Calculated properties

r2SCAN+rVV10 predicts that the reaction Mo(MeCp)(CO)2(NO) → O* + C8H7MoNO2* (Mo(MeCp)(CO)2(NO) = dicarbonyl(methylcyclopentadienyl)(nitrosyl)molybdenum) on bare (111) face of copper (slab cell with a surface area of 0.88 nm²) has a d_TS(N–O) of the bond cleaved in the reaction of 1.74 angstrom, a lower bound for the imaginary normal-mode frequency of the first-order saddle point of 460 cm^-1 and a zero-point correction to the TS energy referenced to the separated reactants of -0.10 eV.